When the band of the bend of CH bonded to two C and Hf (the 6th highest in wavenumber of 6 such; 3 modes per cell) at the reacting site before the step O-Hf(C5H5)(NMe2)(OH)* + H2O → O-Hf(C5H5)(OH)2* + HNMe2 (earlier: HfCp(NMe2)3 binds at O-H and loses NMe2 as HNMe2, then H2O replaces the grafted group's NMe2 with OH, releasing HNMe2) on α-cristobalite SiO<sub>2</sub>(101) surface with 4.9 single silanol groups per nm² (1.6 nm² cell) is calculated with r2SCAN+rVV10 (remark: not checked against measurements), the IR intensity per cell with the field normal to the surface is 18 km/mol.